{"compound": "As₃K₃Sn", "space_group": "No. 8", "method": "r2SCAN+rVV10", "free-carrier plasma frequency [eV]": 1.02, "root-mean-square Fermi velocity [×10⁵ m/s]": 3.02, "λ × ρ0 [×10⁻¹⁶ Ω m²]": 161, "minimum unscreened plasma frequency [eV]": 0.68, "plasma frequency along the direction where it is highest [eV]": 1.45, "resistivity × MFP along the best axis [×10⁻¹⁶ Ω m²]": 84.6}
{"compound": "Ti7In5", "space_group": "C2/m", "method": "r2SCAN", "free-carrier plasma frequency [eV]": 1.29, "root-mean-square Fermi velocity [×10⁵ m/s]": 1.28, "λ × ρ0 [×10⁻¹⁶ Ω m²]": 40.9, "minimum unscreened plasma frequency [eV]": 1.05, "plasma frequency along the direction where it is highest [eV]": 1.47, "resistivity × MFP along the best axis [×10⁻¹⁶ Ω m²]": 31.5}
{"compound": "Ni₄P₁₆W", "space_group": "No. 15", "method": "r2SCAN", "free-carrier plasma frequency [eV]": 1.89, "root-mean-square Fermi velocity [×10⁵ m/s]": 2.20, "λ × ρ0 [×10⁻¹⁶ Ω m²]": 34.0, "minimum unscreened plasma frequency [eV]": 1.35, "plasma frequency along the direction where it is highest [eV]": 2.12, "resistivity × MFP along the best axis [×10⁻¹⁶ Ω m²]": 27.0}
{"compound": "In₄MgTi₂", "space_group": "No. 139", "method": "r2SCAN", "free-carrier plasma frequency [eV]": 3.68, "root-mean-square Fermi velocity [×10⁵ m/s]": 5.73, "λ × ρ0 [×10⁻¹⁶ Ω m²]": 22.2, "minimum unscreened plasma frequency [eV]": 3.45, "plasma frequency along the direction where it is highest [eV]": 4.11, "resistivity × MFP along the best axis [×10⁻¹⁶ Ω m²]": 19.0}
{"compound": "Ag₃TiZn₁₂", "space_group": "No. 123", "method": "r2SCAN", "free-carrier plasma frequency [eV]": 5.26, "root-mean-square Fermi velocity [×10⁵ m/s]": 7.38, "λ × ρ0 [×10⁻¹⁶ Ω m²]": 14.5, "minimum unscreened plasma frequency [eV]": 2.99, "plasma frequency along the direction where it is highest [eV]": 6.09, "resistivity × MFP along the best axis [×10⁻¹⁶ Ω m²]": 11.2}
{"compound": "ScNiSi", "space_group": "Pnma", "method": "r2SCAN", "free-carrier plasma frequency [eV]": 3.37, "root-mean-square Fermi velocity [×10⁵ m/s]": 3.83, "λ × ρ0 [×10⁻¹⁶ Ω m²]": 17.2, "minimum unscreened plasma frequency [eV]": 2.38, "plasma frequency along the direction where it is highest [eV]": 4.59, "resistivity × MFP along the best axis [×10⁻¹⁶ Ω m²]": 9.37}
{"compound": "Rh₂SnZr", "space_group": "No. 139", "method": "r2SCAN", "free-carrier plasma frequency [eV]": 2.76, "root-mean-square Fermi velocity [×10⁵ m/s]": 3.98, "λ × ρ0 [×10⁻¹⁶ Ω m²]": 28.8, "minimum unscreened plasma frequency [eV]": 1.98, "plasma frequency along the direction where it is highest [eV]": 3.89, "resistivity × MFP along the best axis [×10⁻¹⁶ Ω m²]": 17.4}
{"compound": "CdGaPr", "space_group": "No. 189", "method": "r2SCAN", "free-carrier plasma frequency [eV]": 1.38, "root-mean-square Fermi velocity [×10⁵ m/s]": 3.67, "λ × ρ0 [×10⁻¹⁶ Ω m²]": 101, "minimum unscreened plasma frequency [eV]": 0.97, "plasma frequency along the direction where it is highest [eV]": 1.96, "resistivity × MFP along the best axis [×10⁻¹⁶ Ω m²]": 52.3}
{"compound": "PtTi₃Zn₂", "space_group": "No. 99", "method": "r2SCAN", "free-carrier plasma frequency [eV]": 1.99, "root-mean-square Fermi velocity [×10⁵ m/s]": 1.96, "λ × ρ0 [×10⁻¹⁶ Ω m²]": 27.4, "minimum unscreened plasma frequency [eV]": 0.80, "plasma frequency along the direction where it is highest [eV]": 2.37, "resistivity × MFP along the best axis [×10⁻¹⁶ Ω m²]": 19.5}
{"compound": "BiGe₄Ni₂Y₄", "space_group": "No. 12", "method": "r2SCAN", "free-carrier plasma frequency [eV]": 2.42, "root-mean-square Fermi velocity [×10⁵ m/s]": 3.58, "λ × ρ0 [×10⁻¹⁶ Ω m²]": 31.8, "minimum unscreened plasma frequency [eV]": 2.33, "plasma frequency along the direction where it is highest [eV]": 2.57, "resistivity × MFP along the best axis [×10⁻¹⁶ Ω m²]": 28.4}
{"compound": "Ti₃Zn₄", "space_group": "No. 148", "method": "r2SCAN", "free-carrier plasma frequency [eV]": 2.18, "root-mean-square Fermi velocity [×10⁵ m/s]": 2.23, "λ × ρ0 [×10⁻¹⁶ Ω m²]": 24.6, "minimum unscreened plasma frequency [eV]": 2.03, "plasma frequency along the direction where it is highest [eV]": 2.45, "resistivity × MFP along the best axis [×10⁻¹⁶ Ω m²]": 18.6}
{"compound": "γ-Co₂Zn₁₁", "method": "r2SCAN", "free-carrier plasma frequency [eV]": 3.53, "root-mean-square Fermi velocity [×10⁵ m/s]": 4.61, "λ × ρ0 [×10⁻¹⁶ Ω m²]": 30.5, "transport spin polarization [%]": 90}
{"compound": "Ir₂Nb₃Rh₃", "space_group": "No. 47", "method": "r2SCAN", "free-carrier plasma frequency [eV]": 4.89, "root-mean-square Fermi velocity [×10⁵ m/s]": 4.22, "λ × ρ0 [×10⁻¹⁶ Ω m²]": 10.3, "minimum unscreened plasma frequency [eV]": 3.95, "plasma frequency along the direction where it is highest [eV]": 5.42, "resistivity × MFP along the best axis [×10⁻¹⁶ Ω m²]": 8.21}
{"compound": "AsLaPd", "space_group": "No. 187", "method": "r2SCAN", "free-carrier plasma frequency [eV]": 2.01, "root-mean-square Fermi velocity [×10⁵ m/s]": 3.45, "λ × ρ0 [×10⁻¹⁶ Ω m²]": 51.7, "minimum unscreened plasma frequency [eV]": 1.66, "plasma frequency along the direction where it is highest [eV]": 2.17, "resistivity × MFP along the best axis [×10⁻¹⁶ Ω m²]": 48.5}
{"compound": "C₃Sc₄V₂Zn₃", "space_group": "No. 15", "method": "r2SCAN", "free-carrier plasma frequency [eV]": 1.74, "root-mean-square Fermi velocity [×10⁵ m/s]": 1.99, "λ × ρ0 [×10⁻¹⁶ Ω m²]": 35.1, "minimum unscreened plasma frequency [eV]": 1.60, "plasma frequency along the direction where it is highest [eV]": 1.84, "resistivity × MFP along the best axis [×10⁻¹⁶ Ω m²]": 31.7}
{"compound": "Nb₂PdTi", "space_group": "No. 216", "method": "r2SCAN", "free-carrier plasma frequency [eV]": 3.39, "root-mean-square Fermi velocity [×10⁵ m/s]": 3.69, "λ × ρ0 [×10⁻¹⁶ Ω m²]": 16.6}
{"compound": "Co₄LaSi₄", "space_group": "No. 87", "method": "r2SCAN", "free-carrier plasma frequency [eV]": 2.22, "root-mean-square Fermi velocity [×10⁵ m/s]": 3.13, "λ × ρ0 [×10⁻¹⁶ Ω m²]": 33.3, "minimum unscreened plasma frequency [eV]": 2.09, "plasma frequency along the direction where it is highest [eV]": 2.45, "resistivity × MFP along the best axis [×10⁻¹⁶ Ω m²]": 27.9}
{"compound": "BaPdSn3", "space_group": "I4mm", "method": "r2SCAN", "free-carrier plasma frequency [eV]": 4.43, "root-mean-square Fermi velocity [×10⁵ m/s]": 7.87, "λ × ρ0 [×10⁻¹⁶ Ω m²]": 20.9, "minimum unscreened plasma frequency [eV]": 3.78, "plasma frequency along the direction where it is highest [eV]": 4.72, "resistivity × MFP along the best axis [×10⁻¹⁶ Ω m²]": 19.1}
{"compound": "Ge₂Hf₂Zn", "space_group": "No. 12", "method": "r2SCAN", "free-carrier plasma frequency [eV]": 2.35, "root-mean-square Fermi velocity [×10⁵ m/s]": 4.18, "λ × ρ0 [×10⁻¹⁶ Ω m²]": 42.0, "minimum unscreened plasma frequency [eV]": 1.95, "plasma frequency along the direction where it is highest [eV]": 2.72, "resistivity × MFP along the best axis [×10⁻¹⁶ Ω m²]": 31.6}
{"compound": "Sb₂ScTi₃", "space_group": "No. 107", "method": "r2SCAN", "free-carrier plasma frequency [eV]": 2.34, "root-mean-square Fermi velocity [×10⁵ m/s]": 2.67, "λ × ρ0 [×10⁻¹⁶ Ω m²]": 26.7, "minimum unscreened plasma frequency [eV]": 1.98, "plasma frequency along the direction where it is highest [eV]": 2.49, "resistivity × MFP along the best axis [×10⁻¹⁶ Ω m²]": 24.9}
{"compound": "CoMgZr", "space_group": "No. 63", "method": "r2SCAN", "free-carrier plasma frequency [eV]": 3.81, "root-mean-square Fermi velocity [×10⁵ m/s]": 4.05, "λ × ρ0 [×10⁻¹⁶ Ω m²]": 14.9, "minimum unscreened plasma frequency [eV]": 2.02, "plasma frequency along the direction where it is highest [eV]": 4.49, "resistivity × MFP along the best axis [×10⁻¹⁶ Ω m²]": 10.7}
{"compound": "AlCa₂Ir₂Zn", "space_group": "No. 72", "method": "r2SCAN", "free-carrier plasma frequency [eV]": 3.37, "root-mean-square Fermi velocity [×10⁵ m/s]": 5.63, "λ × ρ0 [×10⁻¹⁶ Ω m²]": 27.6, "minimum unscreened plasma frequency [eV]": 2.05, "plasma frequency along the direction where it is highest [eV]": 3.89, "resistivity × MFP along the best axis [×10⁻¹⁶ Ω m²]": 21.4}
{"compound": "GeNi₂Pt₂Si", "space_group": "No. 99", "method": "r2SCAN", "free-carrier plasma frequency [eV]": 3.65, "root-mean-square Fermi velocity [×10⁵ m/s]": 7.68, "λ × ρ0 [×10⁻¹⁶ Ω m²]": 28.8, "minimum unscreened plasma frequency [eV]": 3.27, "plasma frequency along the direction where it is highest [eV]": 3.82, "resistivity × MFP along the best axis [×10⁻¹⁶ Ω m²]": 26.7}
{"compound": "FeRh5In4", "space_group": "P4/mmm", "method": "r2SCAN", "free-carrier plasma frequency [eV]": 3.32, "root-mean-square Fermi velocity [×10⁵ m/s]": 4.49, "λ × ρ0 [×10⁻¹⁶ Ω m²]": 23.3, "minimum unscreened plasma frequency [eV]": 2.41, "plasma frequency along the direction where it is highest [eV]": 3.70, "resistivity × MFP along the best axis [×10⁻¹⁶ Ω m²]": 19.9}
{"compound": "Ag₃Ni₃O₈Te", "space_group": "No. 12", "method": "r2SCAN+U", "free-carrier plasma frequency [eV]": 1.60, "root-mean-square Fermi velocity [×10⁵ m/s]": 2.41, "λ × ρ0 [×10⁻¹⁶ Ω m²]": 47.3, "minimum unscreened plasma frequency [eV]": 1.52, "plasma frequency along the direction where it is highest [eV]": 1.67, "resistivity × MFP along the best axis [×10⁻¹⁶ Ω m²]": 44.0}
{"compound": "Cu₆Ge₂P₃Sr₂", "space_group": "No. 139", "method": "r2SCAN", "free-carrier plasma frequency [eV]": 4.03, "root-mean-square Fermi velocity [×10⁵ m/s]": 6.59, "λ × ρ0 [×10⁻¹⁶ Ω m²]": 20.7, "minimum unscreened plasma frequency [eV]": 2.54, "plasma frequency along the direction where it is highest [eV]": 4.59, "resistivity × MFP along the best axis [×10⁻¹⁶ Ω m²]": 16.3}
{"compound": "Ni₅Y₂Zn₅", "space_group": "No. 47", "method": "r2SCAN", "free-carrier plasma frequency [eV]": 4.64, "root-mean-square Fermi velocity [×10⁵ m/s]": 4.78, "λ × ρ0 [×10⁻¹⁶ Ω m²]": 11.7, "minimum unscreened plasma frequency [eV]": 3.24, "plasma frequency along the direction where it is highest [eV]": 6.57, "resistivity × MFP along the best axis [×10⁻¹⁶ Ω m²]": 6.47}
{"compound": "LaAu8Al4", "space_group": "I4/mmm", "method": "r2SCAN", "free-carrier plasma frequency [eV]": 4.89, "root-mean-square Fermi velocity [×10⁵ m/s]": 6.68, "λ × ρ0 [×10⁻¹⁶ Ω m²]": 14.9, "minimum unscreened plasma frequency [eV]": 4.46, "plasma frequency along the direction where it is highest [eV]": 5.64, "resistivity × MFP along the best axis [×10⁻¹⁶ Ω m²]": 11.6}
{"compound": "MoRuTi₆", "space_group": "No. 139", "method": "r2SCAN", "free-carrier plasma frequency [eV]": 3.87, "root-mean-square Fermi velocity [×10⁵ m/s]": 3.39, "λ × ρ0 [×10⁻¹⁶ Ω m²]": 11.8, "minimum unscreened plasma frequency [eV]": 2.63, "plasma frequency along the direction where it is highest [eV]": 4.36, "resistivity × MFP along the best axis [×10⁻¹⁶ Ω m²]": 9.50}
{"compound": "TiFeSi", "space_group": "P-62m", "method": "r2SCAN", "free-carrier plasma frequency [eV]": 2.32, "root-mean-square Fermi velocity [×10⁵ m/s]": 2.49, "λ × ρ0 [×10⁻¹⁶ Ω m²]": 24.0, "minimum unscreened plasma frequency [eV]": 1.76, "plasma frequency along the direction where it is highest [eV]": 3.15, "resistivity × MFP along the best axis [×10⁻¹⁶ Ω m²]": 13.7}
{"compound": "CuPdTa", "space_group": "No. 187", "method": "r2SCAN", "free-carrier plasma frequency [eV]": 5.99, "root-mean-square Fermi velocity [×10⁵ m/s]": 5.37, "λ × ρ0 [×10⁻¹⁶ Ω m²]": 8.01, "minimum unscreened plasma frequency [eV]": 5.57, "plasma frequency along the direction where it is highest [eV]": 6.75, "resistivity × MFP along the best axis [×10⁻¹⁶ Ω m²]": 6.44}
{"compound": "Au₄BaGe₂", "space_group": "No. 12", "method": "r2SCAN", "free-carrier plasma frequency [eV]": 3.82, "root-mean-square Fermi velocity [×10⁵ m/s]": 7.71, "λ × ρ0 [×10⁻¹⁶ Ω m²]": 27.6, "minimum unscreened plasma frequency [eV]": 2.90, "plasma frequency along the direction where it is highest [eV]": 4.32, "resistivity × MFP along the best axis [×10⁻¹⁶ Ω m²]": 22.5}